Simulation summary

* crystalline SnF4 (I4/mmm), etch reaction SnF4(s) + 2 CO(g) → SnF4(CO)2(g): HSE06-D3(BJ)//r2SCAN+rVV10 (remark: only r2SCAN+rVV10 has a lab check's verdict) overall energy of reaction per atom etched 1.26 eV
* bulk Fe crystal (Im-3m), etch reaction Fe(s) + 2 HCl(g) + TMEDA(g) → FeCl2(TMEDA)(g) + H2(g) (TMEDA = tetramethylethylenediamine): RPBE//r2SCAN+rVV10 (remark: only r2SCAN+rVV10 has a lab check's verdict) overall energy of reaction per atom etched -0.87 eV
* F-covered monoclinic ZrO2(-111), 18.0 F atoms/nm², reaction Zr* + 4 F* + 4 Hacac(g) → Zr vacancy + Zr(acac)4(g) + 4 HF(g) at a top Zr atom (originally bonded to 6 F; already out on the surface, 6.4 Å from its lattice site), in a rebuilt form of the surface, 1.33 nm² cell: r2SCAN+rVV10 (remark: this method missed its lab check on which materials etch; the surface has many rebuilt forms, and lower ones may exist; the surface is metastable, as it has a lower form) overall energy of reaction per atom etched 2.60 eV
* surface-fluorinated α-Al2O3(0001), 10.2 F nm⁻², reaction Al* + 3 F* + 2 iPrOH(g) → Al vacancy + AlF(OiPr)2(g) + 2 HF(g) at a top Al atom (originally bonded to 3 F and 3 O), in a rebuilt form of the surface, 1.37 nm² cell: RPBE//r2SCAN+rVV10 (remark: r2SCAN+rVV10 missed its lab check on which materials etch; the surface has many rebuilt forms, and lower ones may exist) overall energy of reaction per atom etched 3.91 eV